DFT results

- threefold-coordinated Si with two C and one O neighbours near the SiO₂/3C-SiC(001) interface, 0.8 Å into the 3C-SiC from interface 1, total charge 0, reaction: Si• + H2 → Si-H + H: LC-ωPBE (remark: one path at one site in one model; may include a change elsewhere in the stack; the reactants have a lower arrangement; the same calculation in HSE06 missed its lab check) activation energy of the forward reaction 0.69 eV